TlHCO2 (space group C2/c) by DFT-r2SCAN => net magnetic moment μ 0.00 μB per atom
tetragonal lanthanum terbium sulfide (La₂TbS₄) (space group I-42d) by DFT-r2SCAN (remark: 4f moments left out) => net magnetic moment μ 0.00 μB per atom